Task: estimate the r2SCAN+rVV10 result for a normal near-interface Si-O bond in the o-HfO2(100) on a-SiO2 system (0.6 Å into the amorphous SiO2 from interface 1, total charge 0, reaction: Si-O + H2 → Si-H + H-O) (remark: one path at one site in one model; may include a change elsewhere in the stack; not checked against measurements).
Answer: EIS − E(site⁰) − E(H2, gas) -0.16 eV, transition-state energy relative to the isolated neutral site and gas-phase H2 2.69 eV and final-state energy, EFS, with the bare neutral site and H2 in the gas phase as the energy zero 2.13 eV